DFT results

HSE06@PBE run on ordered In0.5Al0.5As in Pmn2_1, #31 finished: computed bandgap energy = 1.35 eV